Computed values

With a calculation of effective masses (r²SCAN on HSE06's structure, without spin-orbit coupling), we obtain for scheelite-type yttrium arsenate an average hole effective mass of 3.75 m0, an electron density-of-states effective mass of 0.55 m0, an effective electron mass mn* in the direction of lowest mass of 0.52 m0, a largest principal value of the conduction-band effective mass tensor of 0.61 m0, an interband spacing to the next-higher band at the electron band edge of 1.35 eV and a hole density-of-states effective mass of 8.00 m0. With r²SCAN+rVV10, averaged at 300 K, we obtain for Lu2SnSe4 (space group Fd-3m) an average hole effective mass of 0.60 m0. Calculations on BGa2InO6 (space group #62) with r²SCAN, averaged at 300 K yield an average hole effective mass of 4.88 m0. Calculations on Cu2S4TaTl (space group #40) with r²SCAN+rVV10, averaged at 300 K yield an average hole effective mass of 1.47 m0. Calculations on Ga3BO6 (space group Pna21) with r²SCAN, averaged at 300 K yield an average hole effective mass of 4.92 m0. With r²SCAN+rVV10, averaged at 300 K, we obtain for Au3CsTe2 (space group #164) an average hole effective mass of 1.13 m0. Calculations on CuAlGeSiAs4 (space group I-4) with r²SCAN, averaged at 300 K yield an average hole effective mass of 0.36 m0. With r²SCAN, averaged at 300 K, we obtain for In2Se2Te (space group #156) an average hole effective mass of 1.18 m0.